CsMn4NCl6 (space group Pm, no. 6) by r2SCAN+U+rVV10 → crystallographic density D_x 3.27 g/cm3, energy above the convex hull of competing phases 34 meV/atom
Ru3Ir (space group R-3m, no. 166) by r2SCAN → crystallographic density D_x 15.04 g/cm3, energy above the convex hull of competing phases 36 meV/atom, cohesive energy E_c 6.53 eV/atom, D(E_F) 0.89 per eV per atom